DFT results

MgZnSe2 (P-4m2, No. 115), Ge_Zn, an ordered alloy
functional: HSE06 hybrid DFT
dNN(Ge–Se) at q = +1: 2.52 Å
displacement of Ge from the lattice site in charge state +1: 0.00 Å